| compound | system | method | remark | result |
|---|---|---|---|---|
| CHNH<sub>2</sub>* → CNH<sub>2</sub>* + H* on the Al-terminated Al<sub>3</sub>Ta(110) surface | - | r2SCAN+rVV10//rev-vdW-DF2 | not checked against measurements | surface reaction energy ΔE, each adsorbate in its own cell 0.87 eV |
| otherwise H-terminated Si(110) | reaction SiH3* + H* → SiH2* + H2(g) (elimination from an adsorbed fragment; the group's H leaves with the other site's H) at two bonded surface atoms (Ge-SiH3 and Ge-H), 1.25 nm² cell | HSE06-D3(BJ)//r2SCAN+rVV10 with a ωB97M-V cluster correction | not checked against measurements; the path's product lies well above the lowest | energy change of reaction, final state = separated products 2.24 eV; ΔE<sub>rxn</sub> (adsorbed products, before desorption) 2.16 eV; energy required to desorb the gaseous product 0.08 eV |
| Al(N(CH<sub>3</sub>)<sub>2</sub>)2 + Ti(CH<sub>3</sub>)Cl<sub>3</sub> → Al(N(CH<sub>3</sub>)<sub>2</sub>)2Cl + Ti(CH<sub>3</sub>)Cl<sub>2</sub> (all species adsorbed, γ-TiAl(110), Al termination) | - | r2SCAN+rVV10//rev-vdW-DF2 | this method puts whole depositions too far uphill; the energy of spin polarization is rev-vdW-DF2's; the slab's lower magnetic state isn't used | surface reaction energy ΔE, each adsorbate in its own cell 0.17 eV |
| the reaction Al(acac)(CH3)* → Al(CH3)* + acac* on Al/Sc-terminated Al3Sc(111) | acac: acetylacetonate | RPBE//rev-vdW-DF2 | this method puts whole depositions too far uphill | surface reaction energy ΔE, each adsorbate in its own cell -0.18 eV |
| the reaction CHCHCHCHCHC* → CHCHCH* + CHCHC* on N/Ti-terminated TiN(100) | - | optB88-vdW//rev-vdW-DF2 | not checked against measurements | surface reaction energy ΔE, each adsorbate in its own cell 1.28 eV |
| the reaction dmbd* → CH3C(CH)C(CH2)CH3* + H* on Ru(10-11) | dmbd: 2,3-dimethylbutadiene | RPBE//rev-vdW-DF2 | not checked against measurements | surface reaction energy ΔE, each adsorbate in its own cell -0.24 eV |
| CH<sub>2</sub>NH* → CH<sub>2</sub>N* + H* on the Al-terminated Al<sub>3</sub>Ti(110) surface | - | optB88-vdW//rev-vdW-DF2 | not checked against measurements | surface reaction energy ΔE, each adsorbate in its own cell -0.41 eV |
| a-SiO<sub>2</sub> (4.1 OH/nm²) bearing O-MoO<sub>2</sub>Br* from O-H* + MoO<sub>2</sub>Br<sub>2</sub> → O-MoO<sub>2</sub>Br* + HBr | reaction MoO2Br* + H2 → MoHO2* + HBr, 1.45 nm² cell | HSE06-D3(BJ)//r2SCAN+rVV10 | not checked against measurements; one patch of a glass that a learned potential made; the reference surface relaxed to a lower form; the slab has a lower form | reaction energy before product desorption, relative to the separated reactants 1.01 eV; reaction energy from the separated reactants to the separated products 1.31 eV; energy of desorption of the volatile product 0.30 eV |